the reactant complex of the gas-phase oxygen transfer MoBr4 + N2O → MoOBr4 + N2, triplet; ωB97X-D3(BJ); length of the N–O bond that is cleaved in the reaction: 1.19 angstrom; bond order (Mayer) of the N–O bond broken on going from reactants to products: 1.48; r_Mo–O (bond formed during the reaction): 2.56 angstrom; MBO of the Mo–O bond that forms in the reaction: 0.16